Calculated properties

We ran HSE06 on HfNbSe2Te2 (space group C2/m) (+0.5% biaxial strain in the (100) plane) and found that its average DOS within approximately ±0.2 eV of the Fermi level is 0.317 states/eV per atom.